ordered Sn0.125Si0.875 in R3; PBEsol; average volume per atom: 19.3 Å^3/atom